Computed values

Compound	Symmetry	Theory	Remark	Elastic tensor component C11 [GPa]	Elastic tensor component C12 [GPa]	Elastic tensor component C13 [GPa]	Elastic tensor component C33 [GPa]	Elastic tensor component C44 [GPa]
lanthanum scandate	P3m1	SevenNet-0+D3(BJ) (machine-learned potential)	doubtful: the cell is unstable against strain in DFT	153.8	171.7	71.96	125.4	51.55